BeHg3SeTe3 (R3m) by PET-OMat-S (machine-learned potential) → single-crystal elastic constant C44 13.84 GPa, Poisson's ratio from the Hill-averaged bulk and shear moduli 0.333, isotropic aggregate V$_P$ 2.886 km s⁻¹, transverse sound velocity v$_t$ of the polycrystalline aggregate 1.444 km s⁻¹, θ$_D$^el 152.4 K
Sc-Pd-Ni-Cu compound Sc$_4$PdNi$_2$Cu (R$\bar{3}$m, no. 166) by MACE-MPA-0 (machine-learned potential) → single-crystal elastic constant C44 43.03 GPa, Poisson's ratio from the Hill-averaged bulk and shear moduli 0.316, isotropic aggregate V$_P$ 5.162 km s⁻¹, transverse sound velocity v$_t$ of the polycrystalline aggregate 2.678 km s⁻¹, θ$_D$^el 347.8 K
hafnium vanadium gallium carbide (HfV$_3$Ga$_2$C$_2$) (P3m1, no. 156) by PET-OMat-S (machine-learned potential) → single-crystal elastic constant C44 126.0 GPa, Poisson's ratio from the Hill-averaged bulk and shear moduli 0.218, isotropic aggregate V$_P$ 6.071 km s⁻¹, transverse sound velocity v$_t$ of the polycrystalline aggregate 3.647 km s⁻¹, θ$_D$^el 509.1 K
LaTeO (I4/mmm, no. 139) by PET-OMAD-S+D3(BJ) (machine-learned potential) → single-crystal elastic constant C44 17.59 GPa, Poisson's ratio from the Hill-averaged bulk and shear moduli 0.280
indium gallium aluminum phosphide (In$_2$Ga$_3$AlP$_6$) (P$\bar{4}$m2, no. 115) by PET-MAD-S 1.6 (machine-learned potential) → single-crystal elastic constant C44 55.34 GPa, Poisson's ratio from the Hill-averaged bulk and shear moduli 0.261, theoretical Vickers hardness (H$_v$, empirical model) 6.398 GPa, isotropic aggregate V$_P$ 5.654 km s⁻¹, transverse sound velocity v$_t$ of the polycrystalline aggregate 3.217 km s⁻¹, θ$_D$^el 379.8 K
indium gallium aluminum arsenide (InGa$_5$AlAs$_7$) (R3m, no. 160) by PET-OMat-S (machine-learned potential) → single-crystal elastic constant C44 31.29 GPa, Poisson's ratio from the Hill-averaged bulk and shear moduli 0.248, theoretical Vickers hardness (H$_v$, empirical model) 5.283 GPa, isotropic aggregate V$_P$ 4.618 km s⁻¹, transverse sound velocity v$_t$ of the polycrystalline aggregate 2.673 km s⁻¹, θ$_D$^el 303.8 K
CaHfAu2 (P4/mmm) by PET-OMat-S (machine-learned potential) → single-crystal elastic constant C44 27.52 GPa, Poisson's ratio from the Hill-averaged bulk and shear moduli 0.337, isotropic aggregate V$_P$ 3.063 km s⁻¹, transverse sound velocity v$_t$ of the polycrystalline aggregate 1.518 km s⁻¹, θ$_D$^el 180.9 K
GdOH (P4/nmm, no. 129) by PBEsol → single-crystal elastic constant C44 90.34 GPa, maximum local spin moment 6.861 μB, Poisson's ratio from the Hill-averaged bulk and shear moduli 0.235, isotropic aggregate V$_P$ 5.465 km s⁻¹, transverse sound velocity v$_t$ of the polycrystalline aggregate 3.214 km s⁻¹, θ$_D$^el 476.8 K
half-Heusler ZrRuTe by WC → single-crystal elastic constant C44 62.21 GPa, Poisson's ratio from the Hill-averaged bulk and shear moduli 0.314, isotropic aggregate V$_P$ 5.321 km s⁻¹, transverse sound velocity v$_t$ of the polycrystalline aggregate 2.772 km s⁻¹, θ$_D$^el 335.9 K
TiSi$_6$C$_7$ (R3m, no. 160) by PET-OMAD-S (machine-learned potential) → single-crystal elastic constant C44 73.73 GPa, Poisson's ratio from the Hill-averaged bulk and shear moduli 0.249
titanium vanadium tungsten nitride (Ti$_2$VWN$_2$) (P4mm, no. 99) by PET-MAD-S 1.6 (machine-learned potential) → single-crystal elastic constant C44 94.38 GPa, Poisson's ratio from the Hill-averaged bulk and shear moduli 0.329, isotropic aggregate V$_P$ 5.387 km s⁻¹, transverse sound velocity v$_t$ of the polycrystalline aggregate 2.721 km s⁻¹, θ$_D$^el 398.5 K
rubidium potassium cadmium antimonide (RbKCd$_2$Sb$_2$) (P$\bar{3}$m1, no. 164) by PET-OMAD-S (machine-learned potential) → single-crystal elastic constant C44 9.87 GPa, Poisson's ratio from the Hill-averaged bulk and shear moduli 0.226, isotropic aggregate V$_P$ 3.044 km s⁻¹, transverse sound velocity v$_t$ of the polycrystalline aggregate 1.811 km s⁻¹, θ$_D$^el 182.4 K